Computed values

Compound  System  Theory  Number of gauche defects in the tails [per cell]  Average number of bonds to the surface [per molecule]  Average distance from the adsorbate's C to the surface Cu atoms it is bonded to [Å]
(111) face of bare copper  ordered monolayer of the alkyne C20H38 (R-C≡CH → RCC* + ½ H2, R = octadecyl), 1-molecule cell, 3.64 molecules/nm²  rev-vdW-DF2  0  4  2.13